At the DFT-PBEsol level, AgAlSeS (No. 24) shows an E_f of -0.66 eV atom⁻¹.